{"formula": "reconstructed SrO-terminated tetragonal SrTiO3(001) after hydroxylation, with bridging OH on two Sr and lattice OH, carrying 3.3 adsorbed HCl per nm²", "case": "reaction HCl(g) → HCl(surface, split or whole), surface area of 1.21 nm² per cell", "xc": "(RPA+rSE)@PBEsol//r2SCAN+rVV10", "remark": "not checked against measurements; a rebuilt layer, which a real surface needn't reach; rSE may overbind here", "mean differential reaction energy over the range from zero to this coverage [eV]": -1.77}
{"formula": "O-precovered Ir(111)-(2×2) (¼ ML, fcc hollows) after F uptake of 3.9 per nm²", "case": "reaction 1/2 F2(g) → F(surface), surface area of 1.02 nm² per cell", "xc": "r2SCAN+rVV10", "remark": "this method missed its lab check", "mean differential reaction energy over the range from zero to this coverage [eV]": -2.71}
{"formula": "bare InP(110) following chlorine adsorption, 5.4 × 10¹⁴ cm⁻² Cl added", "case": "reaction 1/2 Cl2(g) → Cl(surface), surface area of 1.47 nm² per cell", "xc": "RPBE//r2SCAN+rVV10", "remark": "r2SCAN+rVV10 missed its lab check on metals; a rebuilt layer, which a real surface needn't reach", "coverage-averaged reaction energy, 4.1 nm⁻² → this coverage [eV]": -1.50}
{"formula": "initially bare Si(111), with adatoms and rest atoms (2×2), after adsorbing 7.8 HBr per nm²", "case": "reaction HBr(g) → HBr(surface, split or whole), 1.53 nm² cell", "xc": "HSE06//r2SCAN+rVV10", "remark": "r2SCAN+rVV10 missed its lab check on metals; a rebuilt layer, which a real surface needn't reach", "mean differential reaction energy over the range from zero to this coverage [eV]": -1.62, "coverage-averaged reaction energy, 5.9 nm⁻² → this coverage [eV]": -0.15}
{"formula": "F-substituted GaN(0001) (5.7 N per nm² → 3 F each, F/Ga_top = 3/4)", "case": "reaction N(surface) + 3 HF(g) → 3 F(surface) + NH3(g), surface area of 1.05 nm² per cell", "xc": "RPBE//r2SCAN+rVV10", "remark": "not checked against measurements; a rebuilt layer, which a real surface needn't reach; the polar slab has an unscreened field", "mean differential reaction energy over the range from zero to this coverage [eV]": -1.54, "coverage-averaged reaction energy, 3.8 nm⁻² → this coverage [eV]": -1.54}
{"formula": "O/Si0.5Ge0.5(100)-p(2×2) (buckled dimers) at 1.6 O nm⁻², from the clean surface", "case": "reaction 1/2 O2(g) → O(surface), surface area of 1.23 nm² per cell", "xc": "rev-vdW-DF2//r2SCAN+rVV10", "remark": "r2SCAN+rVV10 missed its lab check on metals; a rebuilt layer, which a real surface needn't reach; one random arrangement of the alloy", "mean differential reaction energy over the range from zero to this coverage [eV]": -3.70, "coverage-averaged reaction energy, 0.8 nm⁻² → this coverage [eV]": -3.73}
{"formula": "Ge(111), each top Ge atom capped by one H, after adsorption of 1.6 H nm⁻²", "case": "reaction H(g) → H(surface), surface area of 1.25 nm² per cell", "xc": "rev-vdW-DF2//r2SCAN+rVV10", "remark": "r2SCAN+rVV10 missed its lab check on metals; a rebuilt layer, which a real surface needn't reach", "mean differential reaction energy over the range from zero to this coverage [eV]": -2.03}
{"formula": "bare NiAl(110) following nitrogen adsorption, 13.0 × 10¹⁴ cm⁻² N added", "case": "reaction NH3(g) → N(surface) + 3/2 H2(g), surface area of 0.92 nm² per cell", "xc": "rev-vdW-DF2//r2SCAN+rVV10", "remark": "r2SCAN+rVV10 missed its lab check; a rebuilt layer, which a real surface needn't reach; its electronic state is in doubt; r2SCAN+rVV10's magnetism here may be an artefact", "mean differential reaction energy over the range from zero to this coverage [eV]": 0.18}
{"formula": "bare HfN(100) following fluorine adsorption, 1.2 × 10¹⁴ cm⁻² F added", "case": "reaction 1/2 F2(g) → F(surface), surface area of 0.81 nm² per cell", "xc": "RPBE//r2SCAN+rVV10", "remark": "not checked against measurements", "mean differential reaction energy over the range from zero to this coverage [eV]": -5.01}
{"formula": "W(110) slab, initially bare, with Br surface coverage of 3.5 atoms per square nanometre", "case": "reaction HBr(g) → Br(surface) + 1/2 H2(g), surface area of 0.85 nm² per cell", "xc": "RPBE//r2SCAN+rVV10", "remark": "r2SCAN+rVV10 missed its lab check", "mean differential reaction energy over the range from zero to this coverage [eV]": -1.66}
{"formula": "Cu(100) slab, initially bare, with S surface coverage of 7.9 atoms per square nanometre", "case": "reaction 1/2 S2(g) → S(surface), surface area of 1.01 nm² per cell", "xc": "rev-vdW-DF2//r2SCAN+rVV10", "remark": "r2SCAN+rVV10 missed its lab check", "mean differential reaction energy over the range from zero to this coverage [eV]": -1.98, "coverage-averaged reaction energy, 3.9 nm⁻² → this coverage [eV]": -1.43}
{"formula": "initially bare anatase TiO2(001), after adsorbing 7.0 HF per nm²", "case": "reaction HF(g) → HF(surface, split or whole), 1.28 nm² cell", "xc": "r2SCAN+rVV10", "remark": "not checked against measurements; a rebuilt layer, which a real surface needn't reach; the starting surface has a lower form", "mean differential reaction energy over the range from zero to this coverage [eV]": -1.72, "coverage-averaged reaction energy, 5.5 nm⁻² → this coverage [eV]": -1.28}